Simulation summary

r2SCAN run on LiPbSn2 in P4/mmm finished: ΔH_f = -0.1 eV atom⁻¹
r2SCAN run on RbSrVO4 in Cmcm finished: cell volume per atom = 17 Å^3/atom